Computed values

tetragonal AuPtZr₂ in P4/mmm, no. 123 was studied in MS-PBEl (remark: doubtful: it relaxed to a cell whose proportions differ from the given one's by over 8%), where its enthalpy of formation equals -0.8 eV atom⁻¹. MgY2SnO6 in R-3 was studied in r²SCAN, where its enthalpy of formation equals -3.0 eV atom⁻¹. Within HSE, rhombohedral ordered Sn₀.₅Ge₂.₅C in R3m, no. 160 is found to have an enthalpy of formation of 0.6 eV atom⁻¹. Within HSE, tetragonal RuIr₅ in P4/mmm, no. 123 (remark: doubtful: it includes the strain energy of another functional's geometry) is found to have an enthalpy of formation of 0.0 eV atom⁻¹. tetragonal VRb₂F₄ in I4/mmm, no. 139 was studied in r2SCAN+D3(BJ), where its enthalpy of formation equals -3.1 eV atom⁻¹. hexagonal VZrB₄ in P6/mmm, no. 191 was studied in PET-MAD-S 1.6 (machine-learned potential), where its enthalpy of formation equals -0.9 eV atom⁻¹. Within optB88-vdW, orthorhombic NbAu₃Se₂Te₂ in Cmm2, no. 35 (remark: doubtful: it includes the strain energy of another functional's geometry) is found to have an enthalpy of formation of -0.2 eV atom⁻¹. Within LDA, orthorhombic VTaB₄ in Immm, no. 71 (remark: doubtful: it includes the strain energy of another functional's geometry) is found to have an enthalpy of formation of -0.7 eV atom⁻¹.